First-principles data

a free-standing (001) film of 10 cation layers cut from rutile (P42/mnm) TiO2 (2×2 cell, with 4 × (O replaced by 2 F) on each face per 84 Å² cell) was studied in r2SCAN+rVV10 (remark: not checked against measurements), where its Δd_1,2/d_bulk (cation layers counted from the surface, average of both surfaces) equals -13.2 %, its Δd_2,3/d_bulk (cation layers counted from the surface, average of both surfaces) equals 12.1 %, its Δd_3,4/d_bulk (cation layers counted from the surface, average of both surfaces) equals -9.8 %, its Δd_4,5/d_bulk (cation layers counted from the surface, average of both surfaces) equals 9.6 % and its Δd_5,6/d_bulk (cation layers counted from the surface, average of both surfaces) equals -9.1 %.
Within r2SCAN+rVV10, a freestanding Hf0.5Zr0.5O2 membrane with (101) faces and 8 cation layers, derived from the polar oIII polymorph (Pca2_1) (polar axis c, Hf and Zr in alternate planes, with 3 HF taken up on each face per 37 Å² cell) (remark: not checked against measurements; it may have no barrier to the lower form; only metastable) is found to have a cation layer 1–2 spacing change vs. bulk (layer 1 at the positive polar face) of -4.7 %, a cation layer 2–3 spacing change vs. bulk (layer 1 at the positive polar face) of 2.1 %, a cation layer 3–4 spacing change vs. bulk (layer 1 at the positive polar face) of 1.6 %, a cation layer 4–5 spacing change vs. bulk (layer 1 at the positive polar face) of 0.8 %, a cation layer 5–6 spacing change vs. bulk (layer 1 at the positive polar face) of 1.3 % and a cation layer 6–7 spacing change vs. bulk (layer 1 at the positive polar face) of 0.6 %.